Mn$_{2}$CdGe [I4mm] was studied in PET-OMat-S (machine-learned potential) (remark: without LO-TO splitting), where its ω$_{max}$(Γ) equals 241 cm^-1.
RuCuAl$_{4}$ [P4/mcc] was studied in HSE06 hybrid DFT (remark: doubtful), where its calculated bandgap energy equals 0.0 eV.